{"compound": "β-Si3N4(0001) with 6.0 NH2 and 6.0 NH per nm²", "system": "C atom (bonded to H, O and 2 C; one of 4 alike) of intact adsorbed Hf(OiPr)4, coverage 0.67 per nm²", "method": "r²SCAN on r²SCAN+rVV10 geometries", "Bader charge of C (ground state) [e]": 0.62, "Bader charge of C (with the core hole, counting its charge) [e]": -0.53, "adsorbate's gain of Bader electrons with the core hole (which overstates the charge transfer)": 0.07, "range of the initial-state C 1s shifts over the like atoms (highest less lowest) [eV]": 0.18}
{"compound": "ZrO₂(1̄11) (monoclinic, clean surface)", "system": "C atom (bonded to H, 2 C and Hf; one of 5 alike) of intact adsorbed HfCp(NMe2)3, coverage 0.75 per nm²", "method": "r²SCAN on r²SCAN+rVV10 geometries", "Bader charge of C (ground state) [e]": -0.25, "Bader charge of C (with the core hole, counting its charge) [e]": -1.28, "adsorbate's gain of Bader electrons with the core hole (which overstates the charge transfer)": 0.18, "range of the initial-state C 1s shifts over the like atoms (highest less lowest) [eV]": 0.08}
{"compound": "gaseous N,N'-diisopropyl-N'',N''-dimethylguanidine (Hguan)", "system": "C atom (bonded to 3 H and C; C-C 1.53 Å; one of 2 alike), isolated molecule", "method": "r²SCAN on r²SCAN+rVV10 geometries", "Bader charge of C (ground state) [e]": -0.02, "Bader charge of C (with the core hole, counting its charge) [e]": -1.08, "range of the initial-state C 1s shifts over the like atoms (highest less lowest) [eV]": 0.17}
{"compound": "clean Si(100)-p(2×2) with buckled dimers", "system": "C atom (bonded to 3 F and C; one of 2 alike) of intact adsorbed hexafluoroacetylacetone (enol), coverage 0.85 per nm²", "method": "r²SCAN on r²SCAN+rVV10 geometries", "remark": "less sure, as electrons probably drifted into a level that the hole pulls down", "Bader charge of C (with the core hole, counting its charge) [e]": 0.86, "adsorbate's gain of Bader electrons with the core hole (which overstates the charge transfer)": 0.18}
{"compound": "bare RuAl(110)", "system": "C atom (in CH3; bonded to 3 H, and to 2 Ru of the surface) of reacted SiMe3(NHSiMe3) (split into C5H16NSi2 (on Ru) and CH3 (on Ru)), coverage 1.00 per nm²", "method": "r²SCAN on r²SCAN+rVV10 geometries", "remark": "other products may be lower", "Bader charge of C (ground state) [e]": -0.32, "Bader charge of C (with the core hole, counting its charge) [e]": -1.11, "adsorbate's gain of Bader electrons with the core hole (which overstates the charge transfer)": 0.74}
{"compound": "clean Si-Co-Si trilayer-terminated CoSi₂(111)", "system": "C atom (in C8H21N2Si; bonded to 2 H, N and C; one of 4 alike) of reacted SiH2(NEt2)2 (split into C8H21N2Si (on Co and Si) and H (on Co)), coverage 0.91 per nm²", "method": "r²SCAN on r²SCAN+rVV10 geometries", "remark": "other products may be lower", "Bader charge of C (ground state) [e]": 0.26, "Bader charge of C (with the core hole, counting its charge) [e]": -0.78, "adsorbate's gain of Bader electrons with the core hole (which overstates the charge transfer)": 0.50, "range of the initial-state C 1s shifts over the like atoms (highest less lowest) [eV]": 0.12}
{"compound": "am-Al₂O₃ with a surface OH concentration of 7.2 per nm²", "system": "C atom (bonded to O and 2 C; one of 2 alike) of intact adsorbed acetylacetone (enol), coverage 0.90 per nm²", "method": "r²SCAN on r²SCAN+rVV10 geometries", "remark": "one small patch, and a learned potential made the glass; the surface is metastable, as it has a lower form", "Bader charge of C (ground state) [e]": 0.78, "range of the initial-state C 1s shifts over the like atoms (highest less lowest) [eV]": 0.06}
{"compound": "(101) surface of α-cristobalite SiO₂ with a single-silanol density of 4.9 nm⁻²", "system": "C atom (in C13H17HfO4; bonded to H, 2 C and Hf; C-C 1.41 to 1.42 Å, C-Hf 2.53 Å; one of 4 alike) of the adsorbed product of the step O-Hf(MeCp)2(OMe)* + O3 → O-Hf(MeCp)(OMe)(MeCpO3)* (earlier: Hf(MeCp)2Me(OMe) binds at O-H and loses Me as CH4), coverage 0.61 per nm²", "method": "r²SCAN on r²SCAN+rVV10 geometries", "remark": "the product may have lower forms", "Bader charge of C (ground state) [e]": -0.26, "Bader charge of C (with the core hole, counting its charge) [e]": -1.29, "adsorbate's gain of Bader electrons with the core hole (which overstates the charge transfer)": 0.11, "range of the initial-state C 1s shifts over the like atoms (highest less lowest) [eV]": 0.23}
{"compound": "half-monolayer (2×1) phase of O in triply coordinated sites on Mo(110)", "system": "C atom (bonded to 2 H and C, and to 3 Mo of the surface) of intact adsorbed C2H4, coverage 0.89 per nm²", "method": "r²SCAN on r²SCAN+rVV10 geometries", "remark": "a bond of the surface opens", "Bader charge of C (ground state) [e]": -0.45, "Bader charge of C (with the core hole, counting its charge) [e]": -1.23, "adsorbate's gain of Bader electrons with the core hole (which overstates the charge transfer)": 0.70}
{"compound": "bare Ge(100), with buckled dimers (p(2×2))", "system": "C atom (bonded to 2 O and C) of intact adsorbed acetic acid, coverage 0.78 per nm²", "method": "r²SCAN on r²SCAN+rVV10 geometries", "Bader charge of C (ground state) [e]": 1.58}
{"compound": "clean W(110) surface", "system": "C atom (in C10H10Hf; bonded to H, 2 C and Hf, and to W of the surface) of reacted HfCp2Me2 (split into C10H10Hf (on W) and 2 × CH3 (on W)), coverage 0.88 per nm²", "method": "r²SCAN on r²SCAN+rVV10 geometries", "remark": "other products may be lower", "Bader charge of C (ground state) [e]": -0.28, "Bader charge of C (with the core hole, counting its charge) [e]": -1.30, "adsorbate's gain of Bader electrons with the core hole (which overstates the charge transfer)": 0.81}
{"compound": "O-terminated TiN(111) (1 ML of O on the sites of the next N layer, with H on one third of the O atoms)", "system": "C atom (in C4H12N, which has no bond to the surface; bonded to 3 H and C) of reacted BuNH2 (turned into C4H12N (with H from the slab, with no bond to the surface)), coverage 1.08 per nm²", "method": "r²SCAN on r²SCAN+rVV10 geometries", "remark": "an idealized termination; other products may be lower; the hole is probably overscreened in this small cell; a charge-transfer final state, so the main line may lie higher", "Bader charge of C (with the core hole, counting its charge) [e]": -1.16, "adsorbate's gain of Bader electrons with the core hole (which overstates the charge transfer)": 0.57}
{"compound": "Ru(0001)-(2×2) with 0.25 ML of O in hcp sites", "system": "C atom (bonded to H, 2 C and Ru; one of 7 alike) of intact adsorbed Ru(EtCp)2, coverage 0.99 per nm²", "method": "r²SCAN on r²SCAN+rVV10 geometries", "remark": "the hole is probably overscreened in this small cell", "Bader charge of C (with the core hole, counting its charge) [e]": -1.23, "adsorbate's gain of Bader electrons with the core hole (which overstates the charge transfer)": 0.45}
{"compound": "gaseous pivalic acid (tBuCOOH)", "system": "C atom (bonded to 2 O and C), isolated molecule", "method": "r²SCAN on r²SCAN+rVV10 geometries", "Bader charge of C (ground state) [e]": 1.55, "Bader charge of C (with the core hole, counting its charge) [e]": 0.48}
{"compound": "clean Co(0001) surface", "system": "C atom (in C2H5S; bonded to 2 H, C and S) of the adsorbed product of the step EtSH → SEt* + H* (EtSH dissociates at a bond to H), coverage 1.19 per nm²", "method": "r²SCAN on r²SCAN+rVV10 geometries", "remark": "the product may have lower forms", "Bader charge of C (ground state) [e]": -0.02, "Bader charge of C (with the core hole, counting its charge) [e]": -1.03, "adsorbate's gain of Bader electrons with the core hole (which overstates the charge transfer)": 0.69}
{"compound": "bare C54-phase TiSi₂(001)", "system": "C atom (bonded to 3 H and Si; one of 3 alike) of intact adsorbed SiMe3Cl, coverage 0.64 per nm²", "method": "r²SCAN on r²SCAN+rVV10 geometries", "remark": "the thin slab distorts; the surface is metastable, as it has a lower form; at best metastable, as a reacted form is lower", "Bader charge of C (ground state) [e]": -0.75, "range of the initial-state C 1s shifts over the like atoms (highest less lowest) [eV]": 0.24}
{"compound": "clean NiAl(110)", "system": "C atom (in C5MoO5; bonded to O and Mo; one of 5 alike) of reacted Mo(CO)6 (split into C5MoO5 (on Al and Ni) and CO (on Ni)), coverage 1.08 per nm²", "method": "r²SCAN on r²SCAN+rVV10 geometries", "remark": "other products may be lower", "Bader charge of C (ground state) [e]": 0.77, "Bader charge of C (with the core hole, counting its charge) [e]": 0.14, "adsorbate's gain of Bader electrons with the core hole (which overstates the charge transfer)": 0.88, "range of the initial-state C 1s shifts over the like atoms (highest less lowest) [eV]": 0.13}
{"compound": "Pt", "space_group": "Fm-3m", "system": "interstitial C at the coherent twin boundary on (111)", "method": "r2SCAN", "Bader charge of C (on the lowest site in the fault) [e]": -0.26, "distance from C to its nearest atom (on the lowest site in the fault) [Å]": 1.918, "Bader charge of C (far from the fault) [e]": -0.25, "distance from C to its nearest atom (far from the fault) [Å]": 1.913, "relaxation volume (far from the fault) [Å³]": 11.2}
{"compound": "clean Ir(111) surface", "system": "C atom (in C2H5; bonded to 3 H and C) of reacted ZnEt2 (split into C2H5Zn (on Ir) and C2H5 (on Ir)), coverage 0.98 per nm²", "method": "r²SCAN on r²SCAN+rVV10 geometries", "remark": "other products may be lower", "Bader charge of C (ground state) [e]": -0.03, "Bader charge of C (with the core hole, counting its charge) [e]": -1.12, "adsorbate's gain of Bader electrons with the core hole (which overstates the charge transfer)": 0.51}
{"compound": "gaseous tricarbonyl(2,3-dimethylbutadiene)ruthenium (Ru(dmbd)(CO)3)", "system": "C atom (bonded to 3 C and Ru; one of 2 alike), isolated molecule", "method": "r²SCAN on r²SCAN+rVV10 geometries", "Bader charge of C (ground state) [e]": -0.03, "Bader charge of C (with the core hole, counting its charge) [e]": -1.20}
{"compound": "clean NiSi(010) slab (Miller indices referred to the Pnma cell with b shortest)", "system": "C atom (in CH3AlCl; bonded to 3 H and Al) of reacted AlMe2Cl (split into CH3AlCl (on Ni and Si) and CH3 (on Si)), coverage 0.89 per nm²", "method": "r²SCAN on r²SCAN+rVV10 geometries", "remark": "the thin slab distorts; the surface is metastable, as it has a lower form; other products may be lower", "Bader charge of C (ground state) [e]": -0.77, "Bader charge of C (with the core hole, counting its charge) [e]": -1.36, "adsorbate's gain of Bader electrons with the core hole (which overstates the charge transfer)": 0.51}
{"compound": "elemental rhodium", "space_group": "Fm3̄m, #225", "system": "C in an interstitial site at the coherent twin boundary with (111) twin plane", "method": "r2SCAN", "Bader charge of C (on the lowest site in the fault) [e]": -0.60, "distance from C to its nearest atom (on the lowest site in the fault) [Å]": 1.984, "Bader charge of C (far from the fault) [e]": -0.59, "distance from C to its nearest atom (far from the fault) [Å]": 1.999, "relaxation volume (far from the fault) [Å³]": 8.2}
{"compound": "am-HfO₂ with a surface OH concentration of 6.7 per nm²", "system": "C atom (bonded to 3 H and C; one of 2 alike) of intact adsorbed acetone, coverage 0.84 per nm²", "method": "r²SCAN on r²SCAN+rVV10 geometries", "remark": "one small patch, and a learned potential made the glass; a bond of the surface opens", "Bader charge of C (ground state) [e]": 0.02, "Bader charge of C (with the core hole, counting its charge) [e]": -1.12, "adsorbate's gain of Bader electrons with the core hole (which overstates the charge transfer)": 0.19, "range of the initial-state C 1s shifts over the like atoms (highest less lowest) [eV]": 0.17}
{"compound": "gaseous trimethoxy(methyl)silane (SiMe(OMe)3)", "system": "C atom (bonded to 3 H and Si), isolated molecule", "method": "r²SCAN on r²SCAN+rVV10 geometries", "Bader charge of C (ground state) [e]": -0.68, "Bader charge of C (with the core hole, counting its charge) [e]": -1.38}